DFT results

dimerized Si(100) (2×1) with a monolayer of H, one on each dimer atom, N atom (in C9H17N2Zr; bonded to 2 C and Zr; one of 2 alike) of the adsorbed product of the step Si-H* + ZrCp(NMe2)3 → Si-Zr(C5H5)(NMe2)2* + HNMe2, coverage = 0.85/nm2 by r2SCAN on r2SCAN+rVV10 geometries (remark: the product may have lower forms) -> Q_Bader of N (ground state) -1.28 e, final-state Bader charge of N, including the core-hole charge -1.20 e, change in adsorbate Bader electron population from the ground state to the core-hole state (overestimates electron transfer) 0.20, highest minus lowest initial-state N 1s core-level shift (CLS) among like atoms 0.27 eV
hydroxyl-covered monoclinic ZrO2(001) with a bridging OH density of 7.5 × 10¹⁴ cm⁻², N atom (in C8H26HfN4; bonded to H, 2 C and Hf; donating an H bond to O) of reacted Hf(NMe2)4 (turned into C8H26HfN4 (with H2 from the slab, on O)), coverage = 0.93/nm2 by r2SCAN on r2SCAN+rVV10 geometries (remark: other products may be lower) -> Q_Bader of N (ground state) -1.25 e, final-state Bader charge of N, including the core-hole charge -1.24 e, change in adsorbate Bader electron population from the ground state to the core-hole state (overestimates electron transfer) 0.14
wurtzite GaN in P63mc, (Vac_N + Ca_Ga) complex, charge 0, atom: N with 3 Ga at 1.89 to 1.90 Å and 1 Ca at 2.22 Å, 2.2 Å from the defect by DFT-r2SCAN (remark: the vacancy's electrons may be shared out unevenly) -> QTAIM atomic charge of N in the ground state -1.67 e, defect-induced change in the Bader charge on nitrogen -0.06 e
beta-Si3N4 in P63/m, Hf on Si's site next to P on Si's site, charge -1, atom: N with 1 P at 1.62 Å, 1 Si at 1.69 Å and 1 Hf at 2.04 Å, 1.6 Å from the defect by DFT-r2SCAN -> QTAIM atomic charge of N in the ground state -2.11 e, defect-induced change in the Bader charge on nitrogen 0.20 e
a-HfO2 with OH coverage of 6.7 nm⁻², N atom (bonded to 2 C and Mo; one of 2 alike) of intact adsorbed Mo(NMe2)4, coverage = 0.84/nm2 by r2SCAN on r2SCAN+rVV10 geometries (remark: one small patch, and a learned potential made the glass; a lower magnetic state wasn't used; at best metastable, as a reacted form is lower) -> Q_Bader of N (ground state) -1.11 e, final-state Bader charge of N, including the core-hole charge -1.14 e, change in adsorbate Bader electron population from the ground state to the core-hole state (overestimates electron transfer) 0.17, highest minus lowest initial-state N 1s core-level shift (CLS) among like atoms 0.21 eV
hexagonal BN, (H_i + B_N) complex, at the measured lattice, charge -1, atom: N with 3 B at 1.42 to 1.46 Å, 2.6 Å from the defect by DFT-r2SCAN -> QTAIM atomic charge of N in the ground state -2.23 e, defect-induced change in the Bader charge on nitrogen -0.01 e
2H-AlN, (Si_Al + Hf_Al) complex, defect charge of 0 by DFT-r2SCAN -> atoms-in-molecules (AIM) charge of one nitrogen atom 1.5 Å from the defect's center -2.21 e, atoms-in-molecules (AIM) charge of one aluminum atom 2.4 Å from the defect's center 2.38 e, mean Bader charge on the 2 N atoms in the lower-valued of 2 groups at 2.5 Å from the defect centre -2.38 e, 2-atom average QTAIM charge for the higher-valued of 2 kinds of N site 2.5 Å from the defect centre -2.21 e, atoms-in-molecules (AIM) charge of one aluminum atom 2.7 Å from the defect's center 2.40 e, atoms-in-molecules (AIM) charge of one nitrogen atom 3.3 Å from the defect's center -2.33 e